Simulation summary

## Y8Si11 (Imm2), dilute boron on the silicon site
r²SCAN results
remark: with a chemical potential of -0.2 eV for the replaced atom
impurity solution energy relative to its pure element: 0.16 eV

## zinc-blende gallium antimonide, interstitial helium (He_{i}) diffusion, net charge 0
HSE06 results
three-dimensional migration energy: 0.55 eV